Calculated properties

[r2SCAN+rVV10] C12H16Br2 (P21/c): 2p orbital population per C atom (occupied states) = 3.2, 1s orbital population per H atom (occupied states) = 0.7, VBM-referenced center of mass of the occupied H 1s partial DOS = -5.05 eV, 4p orbital population per Br atom (occupied states) = 5.2, VBM-referenced center of mass of the occupied Br 4p partial DOS = -1.99 eV
[r2SCAN+U] MnCrTeO6 (C2/c, no. 15): 3d orbital population per Mn atom (occupied states) = 4.9, VBM-referenced center of mass of the occupied Mn 3d partial DOS = -3.96 eV, 3d orbital population per Cr atom (occupied states) = 4.0, VBM-referenced center of mass of the occupied Cr 3d partial DOS = -2.43 eV, 5s orbital population per Te atom (occupied states) = 0.7, VBM-referenced center of mass of the occupied Te 5s partial DOS = -10.39 eV
[r2SCAN+rVV10] Pb3(BO3)2 (C2/m): 6s orbital population per Pb atom (occupied states) = 1.8, VBM-referenced center of mass of the occupied Pb 6s partial DOS = -5.56 eV, 6p orbital population per Pb atom (occupied states) = 1.0, VBM-referenced center of mass of the occupied Pb 6p partial DOS = -3.21 eV, 2p orbital population per B atom (occupied states) = 1.0, VBM-referenced center of mass of the occupied B 2p partial DOS = -4.63 eV
[r²SCAN] HfO2 (Pbca, no. 61): 5d orbital population per Hf atom (occupied states) = 1.6, VBM-referenced center of mass of the occupied Hf 5d partial DOS = -3.50 eV, 2p orbital population per O atom (occupied states) = 4.9, VBM-referenced center of mass of the occupied O 2p partial DOS = -2.49 eV
[r²SCAN] Ti3FeAl3Si2 (P-62m, no. 189): 3p orbital population per Si atom (occupied states) = 3.2, mean energy of the filled silicon 3p states measured from the Fermi level = -3.85 eV
[r²SCAN] CuHf2F11 (C2/c, no. 15): 3d orbital population per Cu atom (occupied states) = 8.6, VBM-referenced center of mass of the occupied Cu 3d partial DOS = -3.74 eV, 5d orbital population per Hf atom (occupied states) = 1.4, VBM-referenced center of mass of the occupied Hf 5d partial DOS = -3.29 eV, 2p orbital population per F atom (occupied states) = 5.6, VBM-referenced center of mass of the occupied F 2p partial DOS = -2.16 eV
[r²SCAN] Y2Au5F21 (P2/c): 4d orbital population per Y atom (occupied states) = 0.9, VBM-referenced center of mass of the occupied Y 4d partial DOS = -3.79 eV, 5d orbital population per Au atom (occupied states) = 8.6, VBM-referenced center of mass of the occupied Au 5d partial DOS = -2.72 eV, 2p orbital population per F atom (occupied states) = 5.5, VBM-referenced center of mass of the occupied F 2p partial DOS = -2.83 eV
[r²SCAN] La5Sn2Ge2 (Cmce, no. 64): 5d orbital population per La atom (occupied states) = 2.0, mean energy of the filled lanthanum 5d states measured from the Fermi level = -1.80 eV, 4f orbital population per La atom (occupied states) = 0.1, mean energy of the filled lanthanum 4f states measured from the Fermi level = -1.18 eV, 5s orbital population per Sn atom (occupied states) = 1.4, mean energy of the filled tin 5s states measured from the Fermi level = -6.82 eV